Task: estimate the rev-vdW-DF2 result for the band of the symmetric C-H stretch of CH3 bonded to Si (one mode per cell) at the reacting site after the step O-H* + SiMe2(NMe2)2 → O-SiMe(NMe2)2* + CH4 on SiO2 (amorphous, surface OH: 4.1 nm⁻²) (cell area 1.5 nm²) (remark: not checked against measurements; one small patch, and a learned potential made the glass; the product may have lower forms).
Answer: surface-normal component of the infrared intensity per cell 0.7 km/mol

Task: estimate the ωB97M-V//ωB97X-D3(BJ) result for the gas-phase dissociative electron attachment e⁻ + AlMe(O2CH) → Al(O2CH)⁻ (rearranged) + CH3 (remark: not checked against measurements).
Answer: minimum energy thermochemically required for the reaction at 0 K 1.73 eV

Task: estimate the r²SCAN+rVV10 result for the reaction S-H* + SiMe3(NMe2) → S-SiMe3* + HNMe2 (first ligand exchange) on zinc-blende ZnS(110), with one H2S for each top Zn, a third of them split into SH and H (1.22 nm² surface cell) (remark: the reference surface relaxed to a lower form).
Answer: Si-S bond length of the newly formed bond in the product 2.26 Å

Task: estimate the rev-vdW-DF2//r²SCAN+rVV10 result for the reaction PH3(g) → PH2* + H* (dissociative adsorption) at two bonded surface atoms (bare Si and bare Si) on otherwise H-covered Si(110) (1.25 nm² cell) (remark: r2SCAN+rVV10 missed its lab check on barriers).
Answer: barrier height referenced to the adsorbed state 0.58 eV, apparent activation energy (TS relative to the separated reactants) -0.39 eV and reverse reaction barrier 1.82 eV

Task: estimate the ωB97M(2)//PBE0-D3(BJ) result for the gas-phase reaction In(iBu)3 → InH(iBu)2 + Me2C=CH2 (remark: not checked against measurements).
Answer: reaction enthalpy ΔHr at T = 298 K 86.3 kJ/mol

Q: What does GGA-PBEsol give for polar orthorhombic (Pca21) HfO2 with Ce on 18.8% of the cation sites (stress-free, one quasi-random Hf26Ce6O64 cell, uniform polarization reversal through the tetragonal structure) (remark: not checked against measurements)?
A: The polarization switching barrier is 34.2 meV per formula unit, the E_reversed − E_initial (dopants fixed in place) is 1.2 meV per formula unit and the Ps = ΔP/2 along the c axis is 45.1 μC/cm2.

Task: estimate the rev-vdW-DF2 result for AlMe3 adsorbed on bare tetragonal W2N(001), of the β-Mo2N type (undissociated, 0.68 molecules/nm²) (remark: the same calculation in r2SCAN+rVV10 missed its lab check; the surface is metastable, as it has a lower form).
Answer: adsorption energy relative to ½ Al2Me6 -2.22 eV

Task: estimate the B3LYP-D4/C-PCM result for hydrolysis of Si(OSiH3)F2–OSiH3 (a cluster mimicking SiO2) at the Si–O bond promoted by H2SO4(aq) (explicit solvation by 3 extra waters, 1 molar etchant in preassociated form, associative channel) (remark: this method missed its lab check).
Answer: Gibbs free energy at 25 °C of the upper point relative to the lower point (points taken from the ωB97M-V barrier) 61.2 kJ/mol

Q: What does r²SCAN give for sphalerite-structure GaN:Sc (66.7 at.% of cations) (zero external stress, random alloy modelled by one Sc32Ga16N48 SQS)?
A: The lattice constant a is 4.749 Å.

Q: What does RPBE on rescaled r²SCAN geometries give for (111) cleavage with Mg replacing Al atoms at the fracture plane in cubic Al [Fm-3m, no. 225] (1 Mg per 4 primitive in-plane unit cells (planar density 3.63 × 10¹⁴ cm⁻²), electrically neutral cell, fracture plane between layers initially 2.30 Å apart) (remark: the same calculation in r2SCAN missed its lab check)?
A: The change in relaxed cleavage energy per magnesium atom (energy of segregation from the crystal to the cleaved surface, negative means embrittlement) is -0.28 eV and the relative change in relaxed cleavage energy compared with the pristine crystal is -10.5 %.

Task: estimate the LAK on r²SCAN geometries result for an O atom (bonded to 3 In and 1 Ga; 3.36 Å from the defect) at interstitial H (charge -1; as a hydroxyl; nearest metals In at 2.4 Å, In at 2.5 Å, In at 2.8 Å, In at 2.9 Å and In at 2.9 Å) in amorphous In-Ga-Zn oxide (In:Ga:Zn = 4:1:1) (remark: such values missed their lab check; a learned potential made the glass; it may ionize in a larger cell; metals trap two of the electrons, and in HSE06 such forms are almost never as stable as charge +1; includes a lasting rearrangement of the glass).
Answer: ¹⁷O quadrupolar coupling constant C_Q 1.04 MHz

Q: What does r²SCAN+rVV10//rev-vdW-DF2 give for the reaction CHCHCCCH* → CHCCCH* + CH* on Si-terminated IrSi(011) (axes b < a < c) (remark: the same calculation in rev-vdW-DF2 missed its lab check)?
A: The activation barrier relative to the adsorbed reactant is 1.83 eV.

Q: What does PBE0-D3(BJ)//ωB97X-D3(BJ) give for the gas-phase dissociative ionization e⁻ + Ir(allyl)(CO)2 → Ir(CO)2 + allyl⁺ + 2 e⁻ (remark: not checked against measurements)?
A: The minimum energy thermochemically required for the reaction at 0 K is 11.64 eV.

Task: estimate the GGA-PBEsol result for Li in an interstitial position in cubic GaP (most stable configuration on the diffusion path) (remark: not checked against measurements).
Answer: elastic dipole P at charge +1, Fermi level at the valence band maximum, with Pij = P δij (positive for expansion of the host) 4.6 eV

Q: What does PBEsol ΔSCF on r²SCAN+rVV10 geometries give for an O atom (in C5MoO5; bonded to C; O-C 1.14 Å; one of 2 alike) of the adsorbed product of the step Mo(CO)6 → Mo(CO)5* + CO* on bare Pt(111) (coverage 0.94 per nm²) (remark: its lab check passed, but had no case like this; the program warned about the relaxation's electronic state; the product may have lower forms)?
A: The O 1s binding energy (referenced to the Fermi level, calibrated to one measured line) is 532.04 eV.

Q: What does rev-vdW-DF2 give for the band of the O-H stretch of OH bonded to two Hf (the 2nd highest in wavenumber of 3 such; 2 modes per cell) on amorphous HfO2 with 6.7 OH per nm² (1.2 nm² cell) (remark: one small patch, and a learned potential made the glass)?
A: The avg. bond length (stretching bonds) is 0.972 Å.